Compound  Space group  Functional  B_0 [GPa]
LiAl3O2N2  P-3m1  r2SCAN  157
LaTh₃  No. 221  r2SCAN  46
Mo2PtB2  Immm  PBE  286
TiSn₂O₆  No. 136  PBE  184